Simulation summary

With DFT (PBEsol), we obtain for In₂CdSiO₆ in R3 (uniaxial strain ε = +3% along [0001]) (remark: doubtful) an orientationally averaged effective hole mass (harmonic average) of 2.251 m_0.
With DFT (PBEsol), we obtain for NbTlNa₂O₄ in I4̄2m (+1% isotropic strain within the (110) plane) a mean atomic volume of 16 Å³/atom.
Calculations on Ru₃Al₃Ti₂ in R3̄m with DFT (PBEsol) yield a mean atomic volume of 15 Å³/atom.
With DFT (PBEsol), we obtain for NbCo3 in I4/mmm (at 6 GPa) a net spin moment of 0.4 μB/atom. Experimentally, NbCo3 (C15, Fd-3m) at ambient pressure has a saturation moment per atom of 0.128 μB.